ferroelectric orthorhombic HfO2, yttrium–strontium defect pair (Y_Hf–Sr_Hf), charge 0, spin 1/2, about C1 symmetry, nucleus: Sr with 8 O at 2.33 to 2.86 Å, part of the defect, 2.47 Å from the atom with the most spin / hybrid DFT (HSE06) (remark: a lower, rearranged state exists; the electron may be partly the host's own; the isotropic part lacks core polarization) / principal ⁸⁷Sr hyperfine value (smallest in size): -0.43 MHz / principal ⁸⁷Sr hyperfine value (middle in size): 1.40 MHz / principal ⁸⁷Sr hyperfine value (largest in size): 1.44 MHz